CrMoC2 [P-6m2] by DFT (PBEsol) → formation enthalpy -0.12 eV per atom
Al2 Ba1 O8 V2 [P3̄, No. 147] by DFT (PBEsol) → formation enthalpy -2.73 eV per atom
Al1 Ca4 Co2 Ga1 Ir2 [C2, No. 5] by hybrid DFT (HSE06) (remark: doubtful: it includes the strain energy of another functional's geometry) → formation enthalpy -0.39 eV per atom
Au1 Ba2 Bi3 Pd4 [P4̄m2, No. 115] by optPBE-vdW → formation enthalpy -0.61 eV per atom
At2 Hg1 [I4̄2d, No. 122] by r²SCAN+rVV10 (remark: doubtful: it includes the strain energy of another functional's geometry) → formation enthalpy -0.44 eV per atom
Ag3 Au2 Y3 [P6̄2m, No. 189] by DFT-LDA (remark: doubtful: it includes the strain energy of another functional's geometry) → formation enthalpy -0.57 eV per atom
Nb15 V1 [Cmmm, No. 65] by MACE-MPA-0 (machine-learned potential) → formation enthalpy 0.00 eV per atom
I1 Li1 [P6₃/mmc, No. 194] by PBEsol+D3(BJ) → formation enthalpy -1.57 eV per atom; vs expt.: I1 Li1 (Fm-3m): formation enthalpy -64.8 kcal/mol (single crystal, 298 K)
Fe2 Se3 [R3̄, No. 148] by DFT (PBEsol) → formation enthalpy -0.29 eV per atom
Al5 As3 N1 P1 [R3m, No. 160] by optPBE-vdW → formation enthalpy -0.54 eV per atom
HfMnCoRh [F-43m] by RPA@PBEsol (remark: doubtful: it includes the strain energy of another functional's geometry) → formation enthalpy -0.45 eV per atom
As2 Hg1 [Pna2₁, No. 33] by LAK (remark: doubtful: it includes the strain energy of another functional's geometry) → formation enthalpy 0.16 eV per atom
N8 Si5 Sn1 [F4̄3m, No. 216] by PET-OMAD-S (machine-learned potential) → formation enthalpy -0.90 eV per atom
Ag1 Al3 Co1 Hf3 Pd1 [P6̄, No. 174] by DFT (r2SCAN) → formation enthalpy -0.50 eV per atom
Ta2Ir5Mn [Amm2] by DFT (r2SCAN) (remark: doubtful: it includes the strain energy of another functional's geometry) → formation enthalpy -0.64 eV per atom
Ag3 Ga2 Se6 Tl1 [C2/m, No. 12] by PET-OMAD-S (machine-learned potential) → formation enthalpy -0.24 eV per atom